Computed values

* rhombohedral Al₅Ni₂Co₂W in R3m: PET-OMat-S (machine-learned potential) mean atomic volume 13 Å³/atom
* tetragonal CS₂ in P4₂/mnm: rVV10 (remark: doubtful) effective mass of electrons 1.04 m_e
* orthorhombic SnMgKRbTe₄ in I222: r2SCAN theoretical band gap 1.4 eV
* triclinic GaAl₅N₅As in P1, ε_biax = +1.2% in the (001) plane: r2SCAN+D3(BJ)-ATM m_h* (harmonic average over directions) 0.746 m_e, elastic strain energy 3.231 meV/atom, ⟨σ_∥⟩ (tension positive) 3.534 GPa